DFT results

Calculations on the (110) surface of FeSi (Pm-3m) (13.5 Å film) with HISS yield a work function of 4.8 eV.

Calculations on HfRh₄Zn₂Al (P4/mmm) with r2SCAN+SOC yield a density of states within about 0.4 eV of the Fermi level of 0.234 states/eV per atom.